1. t-barium tetrafluorostannate: PBE+D3(BJ) (remark: doubtful) hole eff. mass (directional harmonic avg.) 2.202 m0
2. scandium indium gallium oxide (ScInGa₂O₆) (space group R3, rhombohedral): DFT (LDA) (remark: doubtful) hole eff. mass (directional harmonic avg.) 1.850 m0
3. Br1 Cd1 Cl5 Ge1, free-standing 2D crystal: DFT-PBEsol (remark: doubtful) hole eff. mass (directional harmonic avg.) 2.992 m0
4. Ge1 Hf1 O8 Si2 (space group P2₁, monoclinic): DFT-PBEsol (remark: doubtful) hole eff. mass (directional harmonic avg.) 8.217 m0
5. silver aluminum gallium selenide (Ag₂AlGaSe₄) (space group I4̄, tetragonal): DFT-r2SCAN hole eff. mass (directional harmonic avg.) 0.377 m0
6. Ge1 O12 S4 Si1 (space group P1̄, triclinic): DFT-PBE (remark: doubtful) hole eff. mass (directional harmonic avg.) 3.925 m0
7. HfZrSiGeO8 (space group I-4m2): DFT-PBEsol hole eff. mass (directional harmonic avg.) 2.774 m0
8. ordered Mg₀.₅Zn₀.₅Cl₂ (space group P2/m, monoclinic), free-standing 2D crystal, 1 layer: PBE+D3(BJ) (remark: doubtful) hole eff. mass (directional harmonic avg.) 1.114 m0
9. InP3O9 (space group Cc): r2SCAN+D3(BJ) (remark: doubtful) hole eff. mass (directional harmonic avg.) 3.270 m0
10. Cd4MgZn3Se3Te5 (space group Pm): DFT-r2SCAN hole eff. mass (directional harmonic avg.) 0.271 m0, mixing energy relative to Cd₄Zn₄Se₃Te₅ and Cd₄Mg₄Se₃Te₅ in the Pm structure -1.572 meV atom⁻¹
11. Ge1 Se6 Sn2 (space group C2/m, monoclinic), free-standing 2D crystal, 1 layer: PBE+D3(BJ) hole eff. mass (directional harmonic avg.) 0.383 m0
12. S1 Se7 Si2 Sn2 (space group P1, triclinic): r2SCAN+D3(BJ) (remark: doubtful) hole eff. mass (directional harmonic avg.) 0.741 m0